DFT results

Q: What does DFT (PBE) give for IrTa (#63)?
A: The energy of formation is -0.58 eV per atom.